First-principles data

PBEsol gives orthorhombic CKNS a static dielectric constant κ of 6.2. Experimentally, it has a static permittivity of 7.9 (298 K, at 2 MHz). PBEsol predicts that Ba₂O₆PbW (C2/m) has a static dielectric constant κ of 73.3. PBEsol predicts that Cl₄CsH₂K (I422) has a static dielectric constant κ of 11.3. PBEsol predicts that UCdO4 (R-3m) (+4.5% biaxial strain in the (0001) plane, other dimensions held) has a static dielectric constant κ of 36.6.